When AgCsBr2 [Cmcm] is calculated with r2SCAN, the net moment is 0.00 μB per atom. We ran r2SCAN on Rh2Mn7 [C2/m] and found that its net moment is 0.46 μB per atom.